Simulation summary

crystal  system  method  remark  highest optical phonon frequency at Γ [cm-1]
anti-ThCr2Si2-type Gd2BiO2  +2% biaxial strain parallel to (001)  GGA-PBEsol  without LO-TO splitting  480